Simulation summary

MoTaN in P4/nmm, Ag_Mo center, 12.5% Ag | r2SCAN | electronic density of states near the Fermi level (within about 0.4 eV): 0.363 states/eV per atom
AlPd2Sr in P63/mmc, V_Al^× center, 32-atom cell, from the pure elements | r2SCAN (remark: doubtful) | formation energy E_f: 2.50 eV
dicobalt boride (1 0 0) in I4/mcm, 4.9 Å film | HSE06 | magnetization M: 1.00 μ_B/atom
PbAgI3 in Cmc21 | rev-vdW-DF2 | harmonic mean of the directional hole effective masses: 1.659 mₑ
wolframite indium tantalate in P2/c, Lu_Ta center, 1 in 4 | r2SCAN+rVV10 (remark: doubtful: it includes the strain energy of another functional's geometry) | substitutional energy: 4.38 eV
In2IrO6 (0 0 1) in P42/mnm, 4.9 Å film | r2SCAN | magnetization M: 0.32 μ_B/atom
Ag5PdBa6 in Cmmm | HSE06 (remark: doubtful: it includes the strain energy of another functional's geometry) | heat of formation: -0.28 eV/atom
Cu2PtCo (1 0 0) in I4/mmm, 3.6 Å film | AM05 (remark: doubtful: it includes the strain energy of another functional's geometry) | surface energy γ: 2.35 J/m²
Ba3AlO in Pm-3m | HSE06 | mean atomic volume: 32.8 Å³ per atom
ordered In0.375Ga0.125Al0.5N in Pm, In_i^× center, 32-atom cell | r2SCAN | maximum host-atom displacement: 1.461 Å
AlCr4W in F-43m, V_W^× center, 24-atom cell | SCAN+rVV10 | electronic density of states near the Fermi level (within about 0.4 eV): 0.736 states/eV per atom
PtCo2Fe6 in Immm | PBEsol | mean atomic volume: 11.7 Å³ per atom